Calculated properties

| Formula | Space group | Case | Functional | Remark | γ_surf [J m-2] |
|---|---|---|---|---|---|
| GePdPtSi | Pmn21 | (1 0 0) facet, thickness t = 8.9 Å | GGA-PBE | doubtful: it includes the strain energy of another functional's geometry | 1.4 |